Computed values

Q: What does hybrid DFT (HSE06) give for diffusion of B-site Zr via B vacancies in cubic AsB (path: the lowest for long-range travel, charge -2) (remark: a rival form or path lies close; not checked against measurements)?
A: The ΔP_min, lowest principal value of the transition-state elastic dipole tensor less the orientational average of the ground-state one (P > 0 for expansion) is -19.6 eV, the intermediate principal component of the activation elastic dipole, saddle point minus orientation-averaged ground state (positive if it expands the crystal) is -0.1 eV and the largest principal value of the saddle-point elastic dipole tensor relative to the orientationally averaged ground-state dipole tensor (positive for lattice expansion) is 17.6 eV.